Computed values

non-crystalline Ga-Zn oxide of metal composition Ga:Zn = 1:1, Zn atom (bonded to 4 O at 1.94 to 2.05 Å), pristine, quenched model 5; HSE06 on r²SCAN geometries (remark: such values missed their lab check; a learned potential made the glass); C_Q (e²qQ/h) of ⁶⁷Zn 7.1 MHz
non-crystalline Ga-Zn oxide of metal composition Ga:Zn = 1:5, Zn atom (bonded to 4 O; 3.93 Å from the defect) at an O vacancy holding one H (charge +1; as H on metal; the missing O was bonded to 1 Ga and 2 Zn; nearest metals Zn at 1.7 Å, Zn at 1.9 Å, Ga at 2.4 Å, Zn at 2.8 Å and Zn at 2.8 Å); r²SCAN (remark: such values missed their lab check; a learned potential made the glass); C_Q (e²qQ/h) of ⁶⁷Zn 34.0 MHz; quadrupolar asymmetry 0.31
amorphous In-Zn oxide (In:Zn = 1:5), Zn atom (bonded to 4 O at 1.91 to 2.08 Å), defect-free, quenched sample 3; r²SCAN (remark: such values missed their lab check; a learned potential made the glass; the sign means little, as η is near 1); C_Q (e²qQ/h) of ⁶⁷Zn 14.7 MHz; quadrupolar asymmetry 0.90
non-crystalline In-Zn oxide of metal composition In:Zn = 1:2, Zn atom (bonded to 4 O at 1.99 to 2.04 Å) (the higher in coupling of 2 such), pristine, quenched model 5; r²SCAN (remark: such values missed their lab check; a learned potential made the glass); C_Q (e²qQ/h) of ⁶⁷Zn 17.4 MHz; quadrupolar asymmetry 0.15